First-principles data

With HSE12s, we obtain for the neutral aluminum vacancy (VAl) (site 3 of 3) in PtNi5Al6 (#123) (cell size N_atoms = 48) a density of states within about 0.4 eV of the Fermi level of 0.297 states/eV per atom.